[PBE+D3] LaBiAl2O6 (P4/nbm) (remark: doubtful: it includes the strain energy of another functional's geometry): energy relative to the ordered I-42m structure = 3.409 meV atom⁻¹